Simulation summary

CsThS2F [P21/m], (010) surface, 4.2 Å film by DFT-r2SCAN -> ionization potential 4.95 eV
B2 Ca1 Pt8 Sr1 [P-31m] by N12 -> average DOS within approximately ±0.4 eV of the Fermi level 0.511 states/eV per atom
Pb2CoWO6 [C2/m], Ga substituting for Co, 1 in 4 by SOGGA (remark: not the ground state) -> total spin magnetic moment of the cell 8.001 μB, largest on-site spin moment 2.459 μB
As1 Ge1 Sb1 Sr2 [P-1], Ga_{Ge}, substituted fraction x = 1/6 by DFT-r2SCAN -> energy of substitution -0.35 eV